Calculated properties

## SiO$_{2}$(101) (α-cristobalite, 4.9 single silanols/nm²), gain peak (mostly the O-H stretch of OH bonded to Si) in the infrared difference spectrum (after less before, reacting groups only, field normal to the surface, 20 cm-1 line width) of the step O-HfBr3* + NH3 → O-HfBr2(NH2)* + HBr (earlier: HfBr4 binds at O-H and loses Br as HBr), slab model with a cell area of 1.6 nm²
r2SCAN+rVV10 results
remark: not checked against measurements; the product may have lower forms
increase in I$_{IR}$ per cell, reported as one line of the same peak amplitude: 7.3 km/mol